Computed values

According to transition-state theory on rev-vdW-DF2//r2SCAN+rVV10 (no better than guessing on published processes), the initial uptake of SiCl4 with no inhibitor on H-terminated Si0.5Ge0.5(100)(2×1) (one H per dimer atom) vs. amorphous SiO2 with 4.1 OH/nm² (precursor pressure of 10 Pa) (remark: this method missed its lab check on sticking probabilities; first steps on ideal surfaces, not a film's selectivity; one patch of a glass that a learned potential made; the limits are for a further step that takes 1 s or no time; the reference surface relaxed to a lower form; the slab has a lower form; this approach missed its lab check on selectivity) has a lower limit of [log10 R_uptake(H-terminated SiGe) − log10 R_uptake(SiO2)] at 400 °C of -4.9, a lower limit of [log10 R_uptake(H-terminated SiGe) − log10 R_uptake(SiO2)] at 500 °C of -4.1, a lower limit of [log10 R_uptake(H-terminated SiGe) − log10 R_uptake(SiO2)] at 600 °C of -3.5, a high end of the range of log10 uptake rate ratios for H-capped SiGe over SiO2 at 400 °C of -3.0, a high end of the range of log10 uptake rate ratios for H-capped SiGe over SiO2 at 500 °C of -2.5 and a high end of the range of log10 uptake rate ratios for H-capped SiGe over SiO2 at 600 °C of -2.1.